Simulation summary

At the r²SCAN+rVV10 level, Te_Se (next to 1 In) in YInSe3 in P3m1 (substitution level 1/27) shows a substitutional energy of 0.86 eV.

According to PBEsol, Sn_Al (12-fold site) in Co5Al6 in C2/m (substitution level 1/18) has a mean density of states in a window of roughly ±0.4 eV centred on EF of 0.471 states/eV per atom.